Ba2MnSe3 in Pnma / r2SCAN+rVV10 / Bader partial charge averaged over Ba sites 1.44 e / Bader partial charge averaged over Mn sites 1.04 e / Bader partial charge averaged over Se sites -1.31 e
monoclinic Li2Ni3TeO8 in C2/m, no. 12 / r2SCAN+U / E_f -1.44 eV atom⁻¹
tetragonal GdYV2O8 in I-4m2, no. 119 / r2SCAN meta-GGA / avg. spin mag. moment per Gd (own + induced) 7 Bohr magnetons
Ca3Ga8 in Immm / r2SCAN meta-GGA / ε2^inter(0.5 eV) 32 / ε2^inter(0.75 eV) 34 / ε2^inter(1 eV) 20 / ε2^inter(1.25 eV) 14 / ε2^inter(1.5 eV) 17 / ε2^inter(2 eV) 28
tetragonal Tl2InGaTe4 in I-42m, no. 121 / r2SCAN+rVV10 / number of 6s electrons per thallium atom in filled states 1.9 / occupied Tl 6s band centre relative to the VBM -4.95 eV / number of 6p electrons per thallium atom in filled states 1.1 / number of 5s electrons per indium atom in filled states 1.1 / occupied In 5s band centre relative to the VBM -5.86 eV / number of 5p electrons per indium atom in filled states 1.7
tetragonal Zn12In in I4/mmm, no. 139 / r2SCAN meta-GGA (remark: elastically unstable) / single-crystal elastic constant C11 74.9 GPa / single-crystal elastic constant C12 84.6 GPa / single-crystal elastic constant C13 70.6 GPa / single-crystal elastic constant C33 77.4 GPa / single-crystal elastic constant C44 28.3 GPa / single-crystal elastic constant C66 11.5 GPa
rhombohedral Fr2NiMnF6 in R3m, no. 160 / r2SCAN+U / calculated lowest direct bandgap 4.31 eV / calculated band-gap energy (incl. SOC) 3.95 eV
monoclinic CaAg2CuF6 in P21/c, no. 14 / r2SCAN+U / Bader partial charge averaged over Ag sites 0.78 e / Bader partial charge averaged over Ca sites 1.67 e / Bader partial charge averaged over Cu sites 1.45 e / Bader partial charge averaged over F sites -0.78 e